Calculated properties

At the PW6B95-D3(BJ)//ωB97X-D3(BJ) level, ligand exchange between Sn(CH3)4 and SiH3N(CH3)2 to give Sn(N(CH3)2)(CH3)3 and SiH3CH3 in the gas phase (remark: not checked against measurements) shows a heat of reaction ΔH at 298 K of 31.2 kJ mol⁻¹.
According to CCSD(T)//ωB97X-D3(BJ), the gas-phase protolysis MoBr4 + N2H4 → Mo(NH2NH)Br3 + HBr (remark: the same calculation in ωB97M-V missed its lab check on transition metals' reaction enthalpies) has a heat of reaction ΔH at 298 K of -7.1 kJ mol⁻¹.
At the CCSD(T)//ωB97X-D3(BJ) level, gas-phase protolytic ligand exchange between InF3 and (CH3)2NNH2 forming In(CH3N(CH3)NH)F2 and HF shows a heat of reaction ΔH at 298 K of 2.7 kJ mol⁻¹.
According to PBE0-D3(BJ)//ωB97X-D3(BJ), Hf(N(CH3)2)4 + Si2H6 → HfH(N(CH3)2)3 + CH3N(CH3)SiH2SiH3 (gas phase) (remark: not checked against measurements) has a heat of reaction ΔH at 298 K of 55.1 kJ mol⁻¹.
According to ωB97M-V//ωB97X-D3(BJ), the gas-phase reaction TaBr5 + CH3CH2OH → Ta(CH3CH2O)Br4 + HBr (remark: this method missed its lab check on transition metals' reaction enthalpies) has a heat of reaction ΔH at 298 K of -50.8 kJ mol⁻¹, a free enthalpy of reaction Δ_rG at 100 °C and 1 bar of -47.8 kJ mol⁻¹, a free enthalpy of reaction Δ_rG at 200 °C and 1 bar of -46.4 kJ mol⁻¹, a free enthalpy of reaction Δ_rG at 300 °C and 1 bar of -45.0 kJ mol⁻¹ and a free enthalpy of reaction Δ_rG at 400 °C and 1 bar of -43.7 kJ mol⁻¹.
At the PW6B95-D3(BJ)//ωB97X-D3(BJ) level, the gas-phase abstraction Rh(EtCp)(chd) + F → Rh(cyclo[CH2CHCHCHCHCH])(EtCp) + HF (chd: 1,3-cyclohexadiene) (remark: the same calculation in ωB97M-V missed its lab check on transition metals' reaction enthalpies) shows a heat of reaction ΔH at 298 K of -226.6 kJ mol⁻¹.
At the PBE0-D3(BJ)//ωB97X-D3(BJ) level, the gas-phase abstraction Nb((CH3)3CN)(N(CH3)2)3 + CH3 → Nb(CH3C(CH2)(CH3)N)(N(CH3)2)3 + CH4 (remark: the same calculation in ωB97M-V missed its lab check on transition metals' reaction enthalpies) shows a heat of reaction ΔH at 298 K of -8.9 kJ mol⁻¹.
At the PBE0-D3(BJ)//ωB97X-D3(BJ) level, the gas-phase reaction MoCl3I2 + HI → MoCl2I3 + HCl (remark: the same calculation in ωB97M-V missed its lab check on transition metals' reaction enthalpies) shows a heat of reaction ΔH at 298 K of -8.0 kJ mol⁻¹.